Calculated properties

Crystal & Symmetry & System & Functional & Remark & Result \\
\hline
ordered In₀.₂₅Al₀.₇₅P & P4̄3m, cubic & Pb atom occupying an In lattice site, chemically ordered alloy & r²SCAN & - & no. of unpaired electrons for defect charge +1 0.0; no. of unpaired electrons for defect charge 0 1 \\
bixbyite yttrium oxide & - & Zr atom occupying an Y lattice site adjacent to an Al atom occupying an Y lattice site, minimum-energy configuration at every charge state & r²SCAN & the supercell may bias an open shell's anisotropy; unreliable, as a carrier is only weakly bound; not checked against measurements & lowest eigenvalue of the elastic dipole tensor in charge state 0 (positive for lattice expansion) -21.3 eV; second-largest principal component of the elastic dipole tensor for charge state 0 (positive if the defect expands the lattice) -11.1 eV; largest principal value of the elastic dipole tensor in charge state 0 (positive for lattice expansion) -6.1 eV \\
equilibrium [Zr(C₂H₃O₂)(OH)(H₂O)₅]²⁺ + H₂O ⇌ [Zr(C₂H₃O₂)(OH)₂(H₂O)₅]⁺ + H⁺ in aqueous solution & - & ligand, in any protonation state: acetate & ωB97M-V/SMD//B3LYP-D4 with no outer waters and a literature proton hydration energy & this method missed its lab check; the method's mean absolute error on like measurements is 4.1 log units & pK_a at 25 °C 2.3; ΔrG⦵(25 °C) 12.9 kJ/mol \\
bare, unpassivated (100) TiN & - & C atom (in C3H7O; bonded to 3 H and C; one of 2 alike) of the adsorbed product of the step Ti(OiPr)4 → Ti(OiPr)3* + OiPr*, adsorption density 0.86 nm⁻² & PBEsol ΔSCF on r²SCAN+rVV10 geometries & not checked against measurements; not fully relaxed in its magnetic state; the product may have lower forms; a charge-transfer final state, so the main line may lie higher & core-level C 1s binding-energy shift (relative to C bonded to 3 H and C in gaseous Ti(OiPr)4, after adding the adsorbate-free surface's work function) -1.13 eV \\
YF₃ in its bulk form & Pnma & etch reaction YF3(s) + CO(g) → YF3(CO)(g) & ωB97M-V//r²SCAN+rVV10 & only r2SCAN+rVV10 has a lab check's verdict & overall reaction energy, normalised to the number of atoms removed 4.32 eV \\
amorphous oxide of Ga and Zn in the atomic ratio 1:2 & - & metal atom (of those within 4 Å) whose 1s level changes most at an O vacancy (charge +2) & HSE06 ΔSCF on r²SCAN geometries & not checked against measurements; a learned potential made the glass; without the cell's charged background, about 0.2 eV higher per unit of positive charge; most sites include a lasting rearrangement of the glass & avg. ΔBE(Zn 2p) (25 Zn sites, vs. mean Zn BE of the defect-free film) 0.54 eV; lowest Zn 2p binding energy shift among 25 Zn sites with respect to the Zn average in the defect-free film -1.05 eV; Zn 2p core-level binding energy shift relative to the Zn average in the defect-free film (maximum over 25 sites where the atom is Zn) 1.13 eV; Zn 2p core-level shift (CLS) averaged over the 14 sites with 3 O as bonded neighbours and referenced to the mean Zn binding energy in the defect-free film 0.77 eV; Zn 2p core-level shift (CLS) averaged over the 11 sites with 4 O as bonded neighbours and referenced to the mean Zn binding energy in the defect-free film 0.25 eV \\
an O vacancy near the interface of monoclinic ZrO2(001) on amorphous SiO2 & - & 6.2 Å into the amorphous SiO2 from interface 2, at a site bonded to 2 Si & r²SCAN & one site in one model; shallow levels aren't counted; includes a wider rearrangement of the stack & favoured charge state with the Fermi level at the valence band edge of monoclinic ZrO₂ 2 e; stable charge state for a Fermi level at the conduction band bottom of monoclinic ZrO₂ 0.00 e \\
aqueous scission of the silicon–nitrogen bond in SiF₃-NHSi(CH₃)₃ (a molecular model for SiCN) by HF in the presence of H₃O⁺ & - & extra explicit H2O: 3, etchant: 1 mol/L, preassociated, mechanism: associative, path: alternative to lowest found & LC-ωPBE-D3(BJ)/SMD//B3LYP-D4 & this method missed its lab check; rough, as a constrained structure stands in for a saddle; ωB97M-V's Si-N barriers are far below those from measured etch rates & Gibbs free energy of activation ΔG‡ at 25 °C for the greatest climb from the reactants or any previously reached minimum 86.7 kJ/mol \\
H-capped (001) face of silicon with 2×1 periodicity & - & band of the Sn-H stretch of SnH bonded to three Si (one mode per cell) at the reacting site before the step H* + H* → H2(g) (at neighbouring atoms of two dimers in one row (Si-H and Sn-H)), simulation cell of 2.4 nm² & GGA-PBEsol & not checked against measurements & infrared intensity I⊥ (per cell, field perpendicular to the surface plane) 36 km/mol \\
Y solute at the Σ13 (431)/[1̄11] symmetrical tilt grain boundary of bcc Mo & - & one solute per 1.01 nm² of boundary area & RPBE & only its sign in r2SCAN was checked against measurements & free-surface minus interface segregation energy per solute atom (Rice-Wang, negative = embrittling), with the most stable site on either fracture surface -1.37 eV \\
reorganized amorphous Al₂O₃ surface with OH termination after HF adsorption to a coverage of 3.6 nm⁻² & - & reaction HF(g) → HF(surface, split or whole), cell area 1.11 nm² & RPBE//r²SCAN+rVV10 & not checked against measurements; a rebuilt layer, which a real surface needn't reach; one patch of a glass that a learned potential made & ΔEr averaged over the coverage interval starting at 1.8 nm⁻² and ending at this coverage -0.97 eV \\
anatase TiO₂(001) hydroxylated to 4.7 terminal OH groups/nm² & - & C atom (in C8H19O3Ti; bonded to O and 3 C; one of 2 alike) of the adsorbed product of the step O-Ti(OtBu)3* + H2O → O-Ti(OH)(OtBu)2* + tBuOH (earlier: Ti(OtBu)4 binds at O-H and loses OtBu as tBuOH), adsorption density 0.78 nm⁻² & HSE06 ΔSCF on r²SCAN+rVV10 geometries & its lab check passed, but had no case like this; the real surface's full reconstruction is left out; the product may have lower forms & C 1s binding energy (referenced to the vacuum level of the adsorbate-free surface, calibrated to one measured line) 292.01 eV \\